Simulation summary

NiRhP (P4/nmm) was studied in PBEsol, where its cell volume per atom equals 11.7 Å3/atom.
Within SevenNet-0 (machine-learned potential), HfGe2BiO8 (I-4m2) is found to have a cell volume per atom of 12.8 Å3/atom.